Task: estimate the DD-r2SCANH with spin-orbit coupling result for cerium thorium zirconium oxide (CeTh$_{6}$ZrO$_{16}$) in #166.
Answer: theoretical E$_{gap}$ 3.50 eV